zinc(II) sulfide in F-43m, No. 216, interstitial helium at an intrinsic stacking fault on the (111) plane, charge state 0 by r2SCAN (remark: not checked against measurements) → segregation energy (on the lowest site in the fault, negative if bound) -0.172 eV
elementary step CH3CH2CH2* → CH3CHCH2* + H* at the Co/Si-terminated (110) surface of CoSi2 by r2SCAN+rVV10//rev-vdW-DF2 (remark: the same calculation in rev-vdW-DF2 missed its lab check) → activation barrier from the adsorbed reactant 0.58 eV
h-BN in P63/mmc, Al on B's site next to Al on B's site, at the measured lattice, charge +1, spin 1/2, about C2 symmetry, nucleus: B with 3 N at 1.43 to 1.47 Å, 3.89 Å from the atom with the most spin, mean of 2 alike by HSE06 (remark: in a test radical the isotropic part was over 25% off the all-electron value) → isotropic ¹¹B hyperfine coupling a 2.08 MHz, axial ¹¹B hyperfine coupling b (A∥ = a + 2b) 1.42 MHz
C-type yttrium(III) oxide, complex of Ge on the Y site and Al on the Y site, charge +1, C1 symmetry, further mode above the host's phonon bands: the 3rd highest of 3, largest on an O with 1 Ge, 3 Y and 4 O as neighbours by r2SCAN → harmonic wavenumber 643 cm-1
amorphous gallium zinc oxide with an atomic Ga:Zn ratio of 1:5, Zn atom (neighbours O at 1.86 and 1.92 Å; H at 1.67 and 2.10 Å; nearest metal Zn at 2.82 Å; 1.59 Å from the defect) at an O vacancy holding two H (charge 0; as two H on metals; the missing O was bonded to 1 Ga and 3 Zn; nearest metals Zn at 1.6 Å, Ga at 2.0 Å, Zn at 2.2 Å, Zn at 2.3 Å and Ga at 3.3 Å) by r2SCAN (remark: such values missed their lab check; a learned potential made the glass) → quadrupole coupling C_Q of ⁶⁷Zn 45.0 MHz, field-gradient asymmetry η 0.52
amorphous Si3N4 substrate covered with NH2 at 4.3 per nm² and NH at 4.3 per nm², etch step (*N)2SiF2 + HF(g) + H2O(g) → (*N)SiF3 + *NH + H2O(g) (HF breaking the Si-N back bond, with H2O as the proton's relay; once the site has reacted with 1 HF), attack on the 1.71 Å bond of the Si with pre-reaction bonds to F (1.59, 1.60 Å) and N (1.71, 1.73 Å), in a cell of 1.16 nm² by rev-vdW-DF2//r2SCAN+rVV10 (remark: not checked against measurements; a better way to the gas may need less; its edge-sharing tetrahedra may be unusually reactive; one patch of a glass that a learned potential made; one site of one small amorphous model; the surface is metastable, as it has a lower form) → desorption energy of the gaseous product 0.42 eV
GaAs(110)-supported Nb_3 cluster (bare support), energetically preferred flat adsorption geometry by r2SCAN+rVV10 (remark: an atom lies within the surface; the flat form isn't level) → shortest Nb-Nb distance within the cluster 2.56 Å, shortest distance to a surface As atom 2.53 Å, net Bader charge on the cluster 2.48 e, net Hirshfeld spin moment on the cluster 0.4 μB, adhesion energy against the free cluster frozen in this shape (positive if bound) 10.31 eV
hydroxylated m-ZrO2(-111) at a bridging OH coverage of 4.5 nm⁻², C atom (bonded to 2 H, O and C; one of 4 alike) of intact adsorbed Si(OEt)4, adsorbate coverage of 0.75 per nm² by PBEsol ΔSCF on r2SCAN+rVV10 geometries (remark: not checked against measurements; a bond of the surface opens) → core-level C 1s binding-energy shift (relative to C bonded to 2 H, O and C in gaseous Si(OEt)4) -0.64 eV
InGaZnO4:Ce (R3m, 11.1% substitution on the In site, [Ce] = 1.4×10²¹ cm⁻³), Ga and Zn on separate crystal planes, periodically arranged neutral dopants, cell fixed to the undoped r2SCAN one, spin-orbit interaction omitted by HSE06 on r2SCAN geometries (remark: not checked against measurements) → theoretical mean energy of the majority-spin impurity band in the gap (above the valence band edge) 3.03 eV, theoretical bottom of the majority-spin impurity band in the gap (above the valence band edge) 3.03 eV, theoretical top of the majority-spin impurity band in the gap (above the valence band edge) 3.03 eV, filling of the majority-spin impurity band in the gap 100 %, share on Ce of the majority-spin impurity band in the gap 99 %, share on Ce's neighbors of the majority-spin impurity band in the gap 0.0 %
Zn diffusion along the Σ11 symmetric tilt grain boundary of fcc Ir with boundary plane (113) and tilt axis [1-10] by RPBE (remark: the same calculation in r2SCAN missed its lab check) → migration barrier of the pair of substitutional Zn and a vacancy on Ir sites (along [1-10]) 1.37 eV, migration barrier of the pair of substitutional Zn and a vacancy on Ir sites (along [33-2]) 2.33 eV
ZrBr(ad) → Zr(ad) + Br(ad) on the Al-terminated D0₂₃ ZrAl3(110) slab by optB88-vdW//rev-vdW-DF2 (remark: this method puts whole depositions too far uphill) → reaction energy (each species adsorbed separately) 0.75 eV
hydroxylated monoclinic HfO2(-111) with 2.3 singly coordinated and 2.3 bridging OH per nm², after OH-for-F exchange at 4.6 per nm², one impact of a neutral 25 eV Ar atom, normal incidence, aim point 0.1 Å from the highest-lying Hf, line–atom distances 1.88 Å (F, 0.6 Å above top) and 0.10 Å (Hf, 0.4 Å below top), 0 K slab, at the peak of the force on the projectile by r2SCAN+rVV10 on r2SCAN geometries (remark: not checked against measurements; one trajectory, not a mean) → potential energy (relative to the slab at rest and the projectile far away) 20.53 eV
Ca-alloyed RP Sr5Ti4O13 (2 Sr → Ca per 2 f.u.), lowest arrangement found, stress-free, space group Cc, the ideal Ruddlesden-Popper cell's axes a ≤ b by r2SCAN+rVV10 (remark: not checked against measurements) → lattice constant a 3.891 Å, lattice constant b 3.891 Å, lattice constant c 35.425 Å, volume per formula unit 268.19 Å³, mean bond angle at the anions that join octahedra 172.0 degrees, largest deviation of a cell angle from 90° 0.2 degrees
bare hexagonal La2O3(0001), etch step *OH + *OH → *O + H2O(g) (H2O forming from OH and a neighbouring OH; once the site has reacted with 2 HF), 1.20 nm² cell by HSE06-D3(BJ)//r2SCAN+rVV10 (remark: not checked against measurements; other bonds change too; the initial surface may have a lower form) → reaction energy (to the separated products) 1.28 eV, reaction energy (to the adsorbed products, before desorption) 0.50 eV
splitting of Si3H8* into SiH3SiH2* and SiH3* on the silicon-terminated (111) face of NiSi2 already carrying 15.6 adsorbed nickel atoms per square nanometer, periodic surface cell of 1.15 square nanometres by harmonic transition-state theory on optB88-vdW//rev-vdW-DF2 (remark: the same calculation in rev-vdW-DF2 missed its lab check on clean surfaces' barriers; an adsorbate has partly split; it may split as it lands; the barrier may be far too high, as the path may not begin at the reactant's lowest pose; the saddle is mainly another motion than the bond's breaking) → log10 of the forward rate constant in s⁻¹ (200 °C) 5.1, log10 of the forward rate constant in s⁻¹ (300 °C) 6.4, log10 of the forward rate constant in s⁻¹ (400 °C) 7.4
single Al adatom at a B-type step on Al(111) with 50% Zn in the edge row, at every other site by r2SCAN+rVV10 (remark: the adatom is metastable, as it's lower once it enters or rearranges the surface; the added element's arrangement is assumed) → energy at the step's foot relative to the terrace -0.666 eV
amorphous Ga-Zn oxide (Ga:Zn = 5:1), Zn atom (bonded to 4 O; 3.58 Å from the defect) at an O vacancy holding one H (charge +1; as H on metal; the missing O was bonded to 3 Ga; nearest metals Ga at 1.9 Å, Ga at 2.0 Å, Ga at 2.1 Å, Ga at 3.0 Å and Ga at 3.5 Å) by HSE06 on r2SCAN geometries (remark: such values missed their lab check; a learned potential made the glass) → quadrupole coupling C_Q of ⁶⁷Zn -28.0 MHz
sinoite (disilicon dinitride oxide), Co on the Si site, spin magnetic moments of 4 and 3 μB in charge states -1 and -2, respectively by r2SCAN (remark: such barriers missed their lab check, and real ones can be far lower) → classical capture barrier from the configuration-coordinate curves (electron capture at charge -1) 1.23 eV, Marcus capture barrier (electron capture at charge -1) 1.13 eV, classical capture barrier from the configuration-coordinate curves (hole capture at charge -2) 2.40 eV, Marcus capture barrier (hole capture at charge -2) 2.28 eV
vapor-phase ligand metathesis of NbH2F3 with AlH3 giving NbH3F2 and AlH2F by r2SCAN-D4//ωB97X-D3(BJ) (remark: not checked against measurements; the saddle lies below the separated products) → activation enthalpy at 298 K (from separated reactants, singlet path) -108.1 kJ/mol
hydroxylated wurtzite ZnO(0001) with 5.6 bridging OH per nm², etch step *Zn + *OH + HF(g) + H2O(g) → *Zn-F + H2O(g) + H2O(g) (HF turning OH into H2O, with H2O as the proton's relay), lateral cell size: 1.08 nm² by HSE06-D3(BJ)//r2SCAN+rVV10 (remark: not checked against measurements; the polar slab has an unscreened field) → reaction energy (from the separated reactants to the separated products, at the best site found) -0.48 eV
(101) surface of α-cristobalite SiO2 with 4.9 Q³ silanols/nm², band of the O-H stretch of hydrogen-bonded OH bonded to Hf and Si (one mode per cell) at the reacting site before the step O-HfCl3* + iPrOH → O-HfCl2(OiPr)* + HCl (earlier: HfCl4 binds at O-H and loses Cl as HCl), slab model with a cell area of 1.6 nm² by r2SCAN+rVV10 (remark: such values missed their lab check in r2SCAN+rVV10) → harmonic wavenumber 3537 cm-1, harmonic wavenumber with D in place of H 2576 cm-1
Si0.5Ge0.5(100)-(2×1), with one H on each dimer atom, etch step (*Ge)2(*SiH)Ge• + Cl2(g) → (*Ge)2(*SiH)GeCl + Cl(g) (the dangling bond taking Cl from Cl2), 1.22 nm² cell by HSE06-D3(BJ)//r2SCAN+rVV10 with a ωB97M-V cluster correction (remark: r2SCAN+rVV10 missed its lab check on barriers; no saddle was found; one random arrangement of the alloy; other bonds change too; semilocal DFT tends to lower or remove radicals' barriers; the barrier from the intact adsorbed state is unknown) → overall barrier (largest rise from any state to a later one, desorption included) 1.60 eV
gas-phase ion-pair formation e⁻ + S(NHMe)(NEtMe) → S(NEtMe)⁻ + NHMe⁺ (rearranged) + e⁻ by CCSD(T)//ωB97X-D3(BJ) (remark: not checked against measurements) → thermochemical threshold energy at 0 K 6.93 eV
P absorbed interstitially just under the (10-10) surface of Ru, P: 1.4 at./nm², strongest-binding site 2.15–4.3 Å deep by RPBE on rescaled rev-vdW-DF2 geometries (remark: the same calculation in rev-vdW-DF2 missed its lab check on pure metals; metastable, as a structure with a displaced host atom lies over 1 eV lower) → absorption energy (P taken from gaseous PH3 minus 3/2 H2, negative if exothermic) 3.03 eV, energy relative to P on the surface 5.21 eV